According to hybrid DFT (HSE06), hexagonal Laves phase Mn2Co3Ge [P63/mmc] (-0.5% biaxial strain in the (11-20) plane) has a magnetic moment of 2.24 μB per atom.